Calculated properties

| formula | space group | case | theory | remark | result |
|---|---|---|---|---|---|
| SrGa2S4 | Cccm | - | r2SCAN+rVV10 | - | density 3.61 g/cm³; energy above competing phases 14 meV/atom; cohesive energy 4.27 eV/atom |
| BaIn2 | Imma | - | DFT-r2SCAN | - | density 6.23 g/cm³; cohesive energy 2.93 eV/atom; states at Fermi level 0.19 per eV per atom |
| La2Pd4Al3 | Cmce | - | r2SCAN+rVV10 | - | volume 19.1 Å³ per atom |
| pyrite-type ZnSe2 | - | - | DFT-r2SCAN | - | net moment 0.00 μB per atom |
| CuGe2As3 | Cc | - | r2SCAN+rVV10, with faces that a learned potential relaxed and DFT didn't | - | formation energy of a 5 nm particle, from slabs that a learned potential relaxed and DFT didn't 0.089 eV per atom |
| Sr5Ti2N6 | C2/c | - | DFT-r2SCAN | - | density 4.27 g/cm³; energy above competing phases 35 meV/atom; cohesive energy 4.89 eV/atom |
| Ba2Ag5Al5 | Cmmm | - | r2SCAN, from the Fermi surface | - | mean plasma frequency 4.25 eV |
| CdZnTe2 | P-4m2 | - | r2SCAN+rVV10 | - | elongation of the equilibrium shape 1; flatness of the equilibrium shape 1.023; share of the equilibrium shape on its main form of face 66 %; mean surface energy of the equilibrium shape 0.40 J/m²; formation energy of a 5 nm particle -0.412 eV per atom; sphericity of the equilibrium shape 0.91 |
| LiAlZrO4 | Imma | - | DD-r2SCANH with spin-orbit coupling | - | computed band gap 7.00 eV |
| Ti4NbBi4 | I4/m | - | DFT-r2SCAN | the magnetic order is undecided | largest atomic moment 0.43 μB; magnetisation 0.10 T; size of the spin polarisation at Fermi level 26 %; lead of parallel spins over the best other order 3 meV per magnetic atom |
| chalcopyrite AgAlS2 | I-42d | neutral V_Ag, μ_Ag at the Ag-rich limit | r2SCAN+rVV10 | - | defect formation energy 1.30 eV |
| Y2MgGe2 | P4/mbm | - | DFT-r2SCAN | - | mean surface energy of the equilibrium shape 1.27 J/m²; share of the equilibrium shape on its main form of face 42 %; flatness of the equilibrium shape 1; elongation of the equilibrium shape 1.16; sphericity of the equilibrium shape 0.95; formation energy of a 5 nm particle -0.656 eV per atom |